Computed values

DFT (PBE) predicts that the (111) surface of delta′-LiAl3 (space group Pm-3m) (6.9 Å film) (remark: doubtful: it includes the strain energy of another functional's geometry) has an E_surf of 0.8 J/m^2.
DFT (PBE) gives the (001) surface plane of B1 silver(I) chloride (16.9 Å thick) an E_surf of 0.1 J/m^2.
DFT (LDA) gives the (010) surface plane of B2NAs (space group C2/m) (4.0 Å thick) (remark: doubtful: it includes the strain energy of another functional's geometry) an E_surf of 1.6 J/m^2.
DFT (r2SCAN) gives the (101) surface plane of RbInTe2 (space group I4/mcm) (5.6 Å thick) an E_surf of 0.1 J/m^2.
DFT (PBEsol) gives the (100) surface plane of MoReNi4 (space group C2/m) (3.8 Å thick) (remark: doubtful: it includes the strain energy of another functional's geometry) an E_surf of 3.4 J/m^2.
DFT (PBEsol) gives the (10-10) surface plane of Pb6S5Se (space group P-3m1) (7.4 Å thick) (remark: doubtful: it includes the strain energy of another functional's geometry) an E_surf of 0.4 J/m^2.
DFT (PBEsol) predicts that the (110) surface plane of MnFeNi (space group Pmmm) (6.0 Å thick) (remark: doubtful) has an E_surf of 2.6 J/m^2.
DFT (PBE) predicts that the (110) surface plane of Li2AgAl (space group F-43m) (11.0 Å thick) (remark: doubtful: it includes the strain energy of another functional's geometry) has an E_surf of 0.9 J/m^2.
DFT (PBEsol) predicts that the (10-10) surface plane of NiAs-type SnCu (14.2 Å thick) has an E_surf of 1.0 J/m^2.
PET-MAD-S 1.6 (machine-learned potential) gives the (010) surface of HfZrSi2 (space group P21/m) (7.6 Å film) an E_surf of 2.0 J/m^2.
PET-OMat-S (machine-learned potential) predicts that the (11-20) surface of Pb3S2Se (space group P-3m1) (4.2 Å film) has an E_surf of 0.2 J/m^2.
DFT (PBE) gives the (110) surface plane of SrCa2F6 (space group Immm) (6.5 Å thick) an E_surf of 0.3 J/m^2.
DFT (r2SCAN) predicts that the (110) surface plane of fcc nickel (18.4 Å thick) (remark: doubtful: it includes the strain energy of another functional's geometry) has an E_surf of 2.6 J/m^2. Experiment gives Ni (Fm-3m) a mean surface energy of 2.28 J/m² (crystal-vapor).
revTPSS predicts that the (110) surface plane of magnesia (space group Fm-3m) (9.0 Å thick) has an E_surf of 2.4 J/m^2. As measured, MgO (Fm-3m) has a mean surface energy of 1.15 J/m² (surface enthalpy, heat of solution).
PET-MAD-S 1.6 (machine-learned potential) gives the (100) surface of WP2 (space group C2/m) (14.9 Å film) an E_surf of 1.6 J/m^2.
PET-OMat-S (machine-learned potential) predicts that the (11-20) surface plane of NiAs-type chromium antimonide (8.0 Å thick) has an E_surf of 1.0 J/m^2.